HSE predicts that Ge2HfTiO6 [R3m] has a lattice constant a of 5.618 Å, a lattice constant c of 14.36 Å, a density of 5.936 g/cm³, a mean distance to the nearest neighbour of 1.929 Å and a shortest distance between two atoms of 1.874 Å.